Calculated properties

hybrid DFT (HSE06) run on BiCaSbZn [I4/mmm], ε_biax = -0.5% in the (100) plane finished: average DOS within approximately ±0.2 eV of the Fermi level = 0.119 states/eV per atom, strain energy per atom = 0.307 meV/atom, average in-plane stress (tensile positive) = -0.346 GPa
BLYP run on Mn4N [Pm-3m] (remark: doubtful) finished: average DOS within approximately ±0.2 eV of the Fermi level = 0.953 states/eV per atom, spin polarization P close to the Fermi level = 58.81 %, maximum site-projected spin moment = 3.162 μB [experiment: ordered moment 0.9 μB (for Mn, face-centre site)]
DFT (r2SCAN) run on Hg3MgS2Se2 [R-3m] finished: average DOS within approximately ±0.2 eV of the Fermi level = 0.383 states/eV per atom
vdW-DF3-opt1 run on Br3I3Ti2 [Amm2] finished: average DOS within approximately ±0.2 eV of the Fermi level = 0.780 states/eV per atom